{"compound": "intermetallic Fe₄CoAl", "space_group": "P4/mmm, No. 123", "method": "PET-OMat-S (machine-learned potential)", "min. optical phonon freq. at Γ (imag. as negative) [cm⁻¹]": 146.5}
{"compound": "silver gold copper fluoride AgAuCu₂F₁₂", "space_group": "C2, No. 5", "method": "r²SCAN", "calculated density [g/cc]": 5.699, "nearest-neighbor distance averaged over all atoms [angstrom]": 1.926, "cell length a [angstrom]": 10.56, "lattice constant b [angstrom]": 8.439, "unit-cell parameter c [angstrom]": 4.855, "conventional-cell β [degrees]": 117.2}
{"compound": "intermetallic MgSc₂Au", "space_group": "P4/mmm, No. 123", "system": "silver atom occupying a magnesium lattice site (Ag_Mg), sublattice concentration 1/8", "method": "PBEsol", "density of states N(E) averaged over approximately E_F ± 0.4 eV [states/eV per atom]": 0.758}
{"compound": "intermetallic V₂MoAu (110)", "space_group": "P4/mmm, No. 123", "system": "slab thickness = 4.4 Å", "method": "r2SCAN+D3(BJ)+SOC", "density of states N(E) averaged over approximately E_F ± 0.2 eV [states/eV per atom]": 1.120}
{"compound": "MnCoS2", "space_group": "P-4m2", "method": "HSE06+D3(BJ)", "density of states N(E) averaged over approximately E_F ± 0.2 eV [states/eV per atom]": 0.179, "avg. Fermi velocity v_F [10⁵ m/s]": 5.853}
{"compound": "intermetallic BaCu₂Al₃", "space_group": "Cmcm, No. 63", "system": "neutral barium-site vacancy (V_Ba), 24-site supercell", "method": "optPBE-vdW", "density of states N(E) averaged over approximately E_F ± 0.4 eV [states/eV per atom]": 0.342}
{"compound": "Mg2Pb3S4Se", "space_group": "R-3m", "method": "PBEsol", "min. optical phonon freq. at Γ (imag. as negative) [cm⁻¹]": 36.58}
{"compound": "BaScCuSe3", "space_group": "P21/m", "system": "(010) surface, 4.0 Å film", "method": "HSE06", "nearest-neighbor distance averaged over all atoms [angstrom]": 2.580, "separation of the film's two opposite outermost atomic planes [angstrom]": 3.074, "separation of the closest pair of atoms [angstrom]": 2.378}
{"compound": "ordered CdTe₀.₅Se₀.₅", "space_group": "P4̄m2, No. 115", "method": "GLLB-SC", "hole conductivity effective mass (directional harmonic mean) [m0]": 0.207}
{"compound": "intermetallic Fe₂Co₂Al₇ (100)", "space_group": "C2/m, No. 12", "system": "slab thickness = 8.9 Å", "method": "PBEsol", "magnetic moment [μ_B/atom]": 0.3}
{"compound": "ordered In₀.₂Al₀.₈N (100)", "space_group": "I4̄, No. 82", "system": "slab thickness = 7.1 Å", "method": "HSE06", "electron affinity [eV]": 4.9}
{"compound": "intermetallic VPd₉Sn₂", "space_group": "P4/mmm, No. 123", "system": "silicon atom occupying a tin lattice site (Si_Sn), sublattice concentration 1/4", "method": "PBEsol", "ΔE_sub [eV]": 0.5}
{"compound": "AlIn₂As₂Sb (100)", "space_group": "I4̄m2, No. 119", "system": "slab thickness = 8.6 Å", "method": "HSE06", "E_vac − E_VBM [eV]": 5.1}
{"compound": "LaAg2Al3", "space_group": "P6/mmm", "system": "neutral Al-on-Ag antisite, 36-atom cell, from the pure elements", "method": "PBEsol", "E_f [eV]": 0.6}
{"compound": "Sc4Hf3ZrN8", "space_group": "R-3m", "system": "neutral Zr-on-Hf antisite, 32-atom cell", "method": "HSE06", "density of states N(E) averaged over approximately E_F ± 0.4 eV [states/eV per atom]": 0.191}
{"compound": "STO (010)", "space_group": "P2₁/m, No. 11", "system": "slab thickness = 3.8 Å", "method": "HSE06", "electron affinity [eV]": 1.1, "observed": "SrTiO3 (Pm-3m): electron affinity = 3.9 eV"}
{"compound": "KYSiS4", "space_group": "P21", "system": "Hf substituting for Y, 1 in 4", "method": "r²SCAN", "ΔE_sub [eV]": 2.9}
{"compound": "Sc₅SeS₅ (010)", "space_group": "P1̄, No. 2", "system": "slab thickness = 10.9 Å", "method": "r2SCAN+SOC", "remark": "doubtful: it includes the strain energy of another functional's geometry", "specific surface energy [J m⁻²]": 1.5}
{"compound": "intermetallic TaRuPtPd", "space_group": "Pmmm, No. 47", "system": "neutral oxygen interstitial (Oᵢ), supercell size: 32 atoms, reference: pure elements", "method": "BEEF-vdW", "remark": "doubtful: it includes the strain energy of another functional's geometry", "E_f [eV]": 0.8}
{"compound": "Ni₂KSb₂P₂ (100)", "space_group": "Immm, No. 71", "system": "slab thickness = 6.3 Å", "method": "PBEsol", "work function Φ [eV]": 3.9}
{"compound": "Fr2AgAsBr6", "space_group": "Fm-3m", "system": "Ba substituting for Fr, 1 in 8", "method": "r²SCAN", "remark": "doubtful", "ΔE_sub [eV]": -1.6}
{"compound": "intermetallic V₃Ru₂ (110)", "space_group": "P4/mmm, No. 123", "system": "slab thickness = 8.4 Å", "method": "r²SCAN", "nearest-neighbor distance averaged over all atoms [angstrom]": 2.499, "separation of the film's two opposite outermost atomic planes [angstrom]": 6.488, "separation of the closest pair of atoms [angstrom]": 2.406}
{"compound": "intermetallic Zr₂ZnIn (110)", "space_group": "P4/mmm, No. 123", "system": "slab thickness = 6.4 Å", "method": "HSE06", "calculated band gap E_g [eV]": 0.0}
{"compound": "intermetallic RhNiCu₂ (112̄0)", "space_group": "R3̄m, No. 166", "system": "slab thickness = 3.9 Å", "method": "HSE06", "density of states N(E) averaged over approximately E_F ± 0.2 eV [states/eV per atom]": 0.254, "near-E_F spin polarization [%]": 3.23, "largest atomic spin magnetic moment [μB]": 1.096}
{"compound": "strontium lanthanum ruthenium germanide SrLaRu₂Ge₂", "space_group": "P4mm, No. 99", "system": "neutral ruthenium-site vacancy (V_Ru), supercell size: 24 atoms, reference: pure elements", "method": "r²SCAN", "E_f [eV]": 1.3}
{"compound": "intermetallic VPt₄", "space_group": "C2/m, No. 12", "method": "r2SCAN+SOC", "density of states N(E) averaged over approximately E_F ± 0.4 eV [states/eV per atom]": 1.036}
{"compound": "L12-ordered Pt₃Co", "system": "nickel atom occupying a cobalt lattice site (Ni_Co), sublattice concentration 1/8", "method": "PBEsol", "density of states N(E) averaged over approximately E_F ± 0.4 eV [states/eV per atom]": 1.321, "near-E_F spin polarization [%]": -38.60, "largest atomic spin magnetic moment [μB]": 1.940}
{"compound": "SrPd2InSi", "space_group": "P4/nmm", "method": "HISS", "density of states N(E) averaged over approximately E_F ± 0.4 eV [states/eV per atom]": 0.421}
{"compound": "PdPt3Ge2", "space_group": "Pmc21", "method": "PBEsol", "Debye temperature from elastic constants [K]": 197.3}
{"compound": "Sn3Ge3Si2", "space_group": "Pm", "system": "Sb substituting for Sn (next to 3 Ge and 1 Sn), 1 in 12", "method": "r²SCAN", "remark": "doubtful", "density of states N(E) averaged over approximately E_F ± 0.4 eV [states/eV per atom]": 0.151}
{"compound": "ordered Zr₀.₇₅Ti₀.₂₅S₂", "system": "neutral zirconium-site vacancy (V_Zr) in a sheet, 36-site supercell", "method": "r²SCAN", "thickness between the outermost atoms [angstrom]": 4.016, "mean outward relaxation of the nearest neighbours around the defect [angstrom]": -0.240, "maximum host-atom displacement [angstrom]": 0.725}
{"compound": "hcp ruthenium metal", "space_group": "P6₃/mmc, No. 194", "system": "substitutional beryllium impurity (Be_Ru), sublattice concentration 1/36", "method": "vdW-DF-cx", "remark": "doubtful: it includes the strain energy of another functional's geometry", "ΔE_sub [eV]": 0.6}